First-principles data

When an isolated pair of neutral O atoms (lowest electronic state found, head-on collision, by centre-of-mass energy) is calculated with scalar-relativistic r2SCAN (remark: not checked against measurements; the basis may hold a barely bound electron too tightly), the r_min(E = 30 eV) is 0.722 angstrom.

We ran detailed balance with unit sticking on RPBE//rev-vdW-DF2 on AlI3 adsorbed on Mo(111) (remark: the same calculation in rev-vdW-DF2 missed its lab check on binding energies) and found that its log10 of the desorption rate constant in s⁻¹ at 200 °C is -17.9, its log10 of the desorption rate constant in s⁻¹ at 300 °C is -11.8 and its log10 of the desorption rate constant in s⁻¹ at 400 °C is -7.5.

We ran PBE0-D3(BJ)//ωB97X-D3(BJ) on the dissociative attachment process e + MoH(CO)₃ → H + Mo(CO)₃⁻ in the gas phase (remark: not checked against measurements) and found that its thermochemical threshold at 0 K is 0.38 eV.

When the Na + Ni system (two neutral atoms in free space) (lowest-energy electronic solution found, classical scattering integral over the repulsive part of the pair potential, Na impact on Ni at rest, energy as E_lab) is calculated with scalar-relativistic r2SCAN (remark: not checked against measurements), the nuclear stopping cross section at 139 eV is 150 eV Å², the nuclear stopping cross section at 418 eV is 261 eV Å², the nuclear stopping cross section at 1392 eV is 410 eV Å² and the nuclear stopping cross section at 4175 eV is 570 eV Å².

We ran PBEsol on HSE06 geometries on an oxygen self-interstitial in B1 magnesium oxide (charge -1, spin 1/2, about D3d symmetry, nucleus: Mg with 6 O at 2.11 to 2.17 Å, 2.63 Å from the atom with the most spin, mean of 2 alike) (remark: this charge is never the stable one) and found that its magnesium-25 quadrupole coupling constant eQV_zz/h is 2.13 MHz and its Voronoi atomic spin population ρ is 0.005 electrons.

When the Ir_2 cluster on NH₂/H-terminated Si(100)-(2×1) (one NH₂ and one H per dimer, all NH₂ on the same side of the dimer row) (energetically lowest form found, including reactive binding to the surface) is calculated with rev-vdW-DF2 (remark: the same calculation in r2SCAN+rVV10 missed its lab check; an atom lies within the surface; it reacts with the surface, and a lower structure may well be missing), the average adatom–adatom binding energy per atom of the cluster, isolated-adatom reference (positive = attractive) is 0.25 eV, the ΔE per atom relative to bulk metal is 1.27 eV and the Eb = (E_slab + n E_atom − E_cluster/slab)/n is 6.44 eV.

We ran RPBE//rev-vdW-DF2 on Pt(CH₃)₂(CO)₂ on the Si-terminated PtSi(011) surface (axes b < a < c) (remark: the same calculation in rev-vdW-DF2 missed its lab check) and found that its adsorption energy E_ads (negative = bound) is -0.20 eV and its energy of formation from Pt(s), CH₄(g), H₂O(g) and H₂(g) is 5.93 eV.

We ran HSE06 on r2SCAN geometries on an O atom (bonded to 1 Ga and 2 Zn; to 1 In, 1 Ga and 1 Zn without the defect; 3.16 Å from the defect) at an O vacancy holding one H (charge -1; as H on metal; the missing O was bonded to 2 In and 1 Ga; nearest metals Ga at 1.9 Å, In at 2.0 Å, In at 3.1 Å, Zn at 3.1 Å and In at 3.8 Å) in low-density a-InGaZnO₄ (ρ = 4.75 g/cm³) (remark: such values missed their lab check; a learned potential made the glass; it may ionize in a larger cell; metals trap two of the electrons, and in HSE06 such forms are almost never as stable as charge +1) and found that its ¹⁷O quadrupolar coupling constant C_Q is 4.21 MHz.

When a surface Ir atom (bonded to O and 9 Ir, and to Sn of the adsorbate; 1.2 Å below the adsorbate-free surface's top heavy atom) beside intact adsorbed Sn(NMe2)4 on Ir(111) with one fcc-bound O atom per four top-layer Ir atoms (2×2 periodicity) (coverage 0.98 × 10¹⁴ cm⁻²) is calculated with RPBE ΔSCF on r2SCAN+rVV10 geometries (remark: its lab check passed, but had no case like this; partly dissociated, with a bond stretched by over 18%), the Ir 4f7/2 XPS peak position on a Fermi-referenced binding-energy scale calibrated with one measured line is 60.75 eV and the EB(Ir 4f7/2) − EB(substrate Ir 4f7/2) is -0.05 eV.

We ran r2SCAN+rVV10 on polar o-Hf₀.₅Zr₀.₅O₂ with 6.25% of the cations replaced by Al and 1.56% of the O sites left vacant as compensation ((001) epitaxial film, -1% biaxial strain, alloy modeled by one Hf₁₅Zr₁₅Al₂O₆₃ SQS) and found that its mass density is 8.095 g/cc and its ω_eff of the polar phonons is 295 cm^-1.

When a 3-atom Al cluster on bare θ-TaN(0001), ending in Ta (lowest form found, unreacted with the surface) is calculated with PBEsol (remark: the same calculation in r2SCAN+rVV10 missed its lab check), the average adatom–adatom binding energy per atom of the cluster, isolated-adatom reference (positive = attractive) is 0.40 eV, the adatom detachment energy (one atom, final state an isolated adatom) is 0.88 eV, the ΔE per atom relative to bulk metal is -0.67 eV and the Eb = (E_slab + n E_atom − E_cluster/slab)/n is 4.48 eV.

When an O vacancy near the interface of SiO2 on Si(110) (3.5 Å into the amorphous SiO2 from interface 1, at a site bonded to 2 Si) is calculated with HSE06 (remark: one site in one model), the net spin magnetic moment in charge state +1 is 1 Bohr magnetons, the d_min(Si–Si) across the vacancy, q = +1 is 3.95 angstrom and the largest Hirshfeld-projected spin on any one atom, an Si atom, charge state +1 is 0.68 Bohr magnetons.

We ran r2SCAN on r2SCAN+rVV10 geometries on a C atom (bonded to 2 H, C and S) of intact adsorbed EtSH on clean (010)-oriented NiSi surface (Pnma convention, b shorter than a and c) (coverage 0.89 × 10¹⁴ cm⁻²) (remark: the thin slab distorts; the surface is metastable, as it has a lower form; at best metastable, as a reacted form is lower) and found that its ground-state QTAIM charge of C is -0.05 e, its net Bader charge of the core-ionized carbon atom, core-hole charge included is -1.08 e and its adsorbate Bader electron gain in the core-hole state (overstates charge transfer) is 0.54.

When the neutral vacancy in Ta (tantalum) in Im3̄m is calculated with PBEsol on rescaled r2SCAN geometries (remark: not checked against measurements), the formation enthalpy is 3.2 eV. When Ta (Im-3m) is measured, the vacancy formation energy is 2.8 eV (monovacancy formation enthalpy, positron annihilation).

We ran ωB97M-V/SMD//B3LYP-D4 on aqueous Y-O scission with HF as the etching species (Y(OH)₂(H₂O)-OY(OH)₂(H₂O) cluster for Y₂O₃) (3 added explicit waters, c(etchant) = 1 mol/L, via initial addition of the new group to the metal) (remark: this method missed its lab check; includes the metal's uptake of water; the metal may hold too few waters; forms with a further bridge, which can be much lower, were left out) and found that its Gibbs free energy of association of the separated reactants into the reactant complex at 25 °C is -102.7 kJ/mol, its Gibbs energy of activation Δ‡G for TS1 measured from the isolated reactants (formation of the Y-F bond, 25 °C) is -85.1 kJ/mol, its ΔG(INT) relative to isolated reactants (bond unbroken, new metal-bound group other than H₂O, T = 25 °C) is -121.0 kJ/mol, its relative free energy of TS2 at 25 °C (Y-O cleavage, separated reactants taken as zero) is -80.8 kJ/mol and its Gibbs free energy change from the separated reactants to the product complex at 25 °C is -89.7 kJ/mol.

We ran r2SCAN+rVV10 on an inhibitor layer of butylsilane (bound by SiH3(nBu) + H* → SiC4H11* + H2) on a-Al₂O₃ with a surface OH coverage of 7.2 per nm² (0.9 molecules per nm² in a 1.11 nm² surface cell) (remark: one patch of a glass that a learned potential made; sensitive to the site; the slab has a lower form) and found that its highest occupied level of the slab relative to vacuum is -6.58 eV and its vacuum-referenced conduction band minimum (CBM) of the slab is -2.02 eV.

We ran r2SCAN+rVV10 on single In atom on freestanding 1H-MoTe₂ monolayer with one Te vacancy in the top Te layer (at the first-order saddle point of the penetration path) and found that its energy penalty for distorting the sheet is 4.94 eV.

We ran scalar-relativistic PBE0 on the Ne + Os system (two neutral atoms in free space) (most stable electronic state found, E = 0 for the dissociated atoms) (remark: not checked against measurements; lacks spin-orbit coupling, which matters here) and found that its potential energy of interaction with the atoms 0.9 Å apart is 128.0 eV, its potential energy of interaction with the atoms 1 Å apart is 81.13 eV, its potential energy of interaction with the atoms 1.1 Å apart is 51.40 eV, its potential energy of interaction with the atoms 1.2 Å apart is 32.57 eV, its potential energy of interaction with the atoms 1.3 Å apart is 20.82 eV and its potential energy of interaction with the atoms 1.4 Å apart is 13.60 eV.

We ran PBEsol on Ru on Al's site in Ni2Al3 in P-3m1 (the 2d Al site) (remark: not checked against measurements) and found that its ΔEf relative to the most stable Ru site (Ni-rich limit set by E_f = 0 for a native defect) is 2.42 eV, its ΔEf relative to the most stable Ru site (Al-rich limit set by E_f = 0 for a native defect) is 3.18 eV and its formation energy relative to the most stable Ru site, at the midpoint of the chemical potential range is 2.72 eV.

We ran HSE06 on barium at the carbon position in 4H-silicon carbide (lattice site of multiplicity 2 and Wyckoff letter b, bonded to 4 Si, bond lengths averaging 1.88 Å) and found that its shortest Ba–Si bond length, q = -1 is 2.76 angstrom, its barium displacement from the lattice site in the -1 charge state is 0.07 angstrom, its shortest Ba–Si bond length, q = -2 is 2.78 angstrom and its barium displacement from the lattice site in the -2 charge state is 0.04 angstrom.

When the ligand transfer F* + GaCl3 → Cl* + GaFCl2, which hands Cl to a top Al atom (originally bonded to 5 F) on α-AlF3(01-12) at its fivefold site (1.92 nm² cell) is calculated with rev-vdW-DF2//r2SCAN+rVV10 (remark: not checked against measurements), the E_ads before reaction (negative = bound) is -1.42 eV.

We ran optB88-vdW//rev-vdW-DF2 on adsorbed cyclic CH(SiH₂)CHCHCHCH on the Si-terminated RhSi(011) surface (MnP structure type, lattice parameters b < a < c) (remark: the same calculation in rev-vdW-DF2 missed its lab check) and found that its E_f [SiH₄(g)/CH₄(g)/H₂(g) reference] is 3.56 eV.

We ran PBE0-D3(BJ)//ωB97X-D3(BJ) on the gas-phase dissociation AlMe(CF3) → AlMe + CF3 (remark: not checked against measurements) and found that its bond cleavage energy at 0 K is 1.87 eV.

When W3/Al(111) (lowest-energy structure found, unreacted with the surface) is calculated with r2SCAN+rVV10 (remark: this method missed its lab check), the average adatom–adatom binding energy per atom of the cluster, isolated-adatom reference (positive = attractive) is 1.82 eV, the ΔE per atom relative to bulk metal is 2.88 eV and the Eb = (E_slab + n E_atom − E_cluster/slab)/n is 5.47 eV.